Calculations on a neutral Pd-site vacancy in CuPdTe4 (space group #10) (24-atom simulation cell, with respect to the elemental phases) with optB88-vdW (remark: doubtful: it includes the strain energy of another functional's geometry) yield a defect formation energy of 1.5 eV.
Calculations on Ni-site Cu in Hf2Ni (space group #140) (x_Cu = 25%) with OFR2 (remark: doubtful: the average over energy may be far from the value at the Fermi level itself, and can even change the other way) yield a density of states within about 0.4 eV of the Fermi level of 1.124 states/eV per atom.
Calculations on PTeY2 (space group #194) with DFT-HSE06 (remark: doubtful: it includes the strain energy of another functional's geometry) yield an energy of formation of -1.8 eV/atom.
With AM05, we obtain for a neutral Sb-on-As antisite (site 5 of 5) in Al6As5Sb (space group Pm) (24-atom cell) a computed widest gap near the Fermi level of 0.802 eV and a computed gap between filled and empty levels of 0.802 eV.